DFT results

- strontium magnesium rhenium oxide Sr4MgRe2O12 (R-3m, no. 166): r2SCAN mean Bader charge (Sr) 1.66 e, mean Bader charge (Mg) 1.76 e, mean Bader charge (Re) 3.10 e, mean Bader charge (O) -1.22 e
- Pb4GeS5 (I4, no. 79): r2SCAN+SOC r2SCAN gap with the coupling 0.39 eV
- strontium nickel silicide Sr3Ni2Si3 (Cmcm, no. 63): r2SCAN unscreened plasma energy of free electrons 3.08 eV, least unscreened plasma energy over polarisations 1.50 eV, lowest plasmon 12.96 eV, plasmonic quality −ε1/ε2 at 633 nm 0.05, sunlight absorbed by an opaque piece 49 %, daylight through a 10 nm film 44 %
- La-Mg-Ag compound LaMg4Ag5 (P4/mmm, no. 123): r2SCAN electrons per atom (filled shells, La 5d) 2.5, band centre from the Fermi level (filled shells, La 5d) -1.56 eV, electrons per atom (filled shells, La 4f) 0.2, band centre from the Fermi level (filled shells, La 4f) -1.28 eV, electrons per atom (filled shells, Ag 4d) 9.9, band centre from the Fermi level (filled shells, Ag 4d) -5.27 eV
- Cu2Zn5Ga12 (C2/m): r2SCAN states at the Fermi level 0.27 per eV per atom
- Y-Zr-Ru compound YZrRu4 (F-43m, no. 216): r2SCAN reflectance (450 nm) 73 %, reflectance (550 nm) 78 %, reflectance (633 nm) 74 %, reflectance (650 nm) 73 %
- La-Ru-Bi compound La5Ru2Bi (I4/mcm, no. 140): r2SCAN mean Bader charge (La) 1.03 e, mean Bader charge (Ru) -1.71 e, mean Bader charge (Bi) -1.70 e
- cesium silver iodide Cs2AgI (Cmcm, no. 63): HSE06 computed band gap 0.00 eV
- nickel indium oxide NiInO3 (R3c, no. 161): HSE06 computed gap of one spin 4.12 eV
- rubidium copper uranium sulfide RbCuUS4 (P-1, no. 2): r2SCAN shifted to the HSE06 gap computed onset above band gap 0.09 eV, onset of direct absorption at 10 per μm 1.75 eV, direct absorption at 589 nm 19 per μm, efficiency of an ideal solar cell 0.5 μm thick by direct absorption 29.4 %
- rubidium manganese protactinium oxide Rb3Mn2PaO8 (C2, no. 5): r2SCAN+U electron density of states mass 7.9 m_e, effective density of conduction states at 300 K 5.6e+20 per cm³, distance to the next conduction band of its spin 0.01 eV, distance to the conduction bottom of the other spin 1.39 eV, hole mass 2.8 m_e, hole density of states mass 3.2 m_e
- Y-Cu-In compound YCuIn4 (Cmcm, no. 63): r2SCAN nearest neighbours (Cu–In) 2.62 Å, nearest neighbours (In–In) 2.99 Å, nearest neighbours (Y–In) 3.16 Å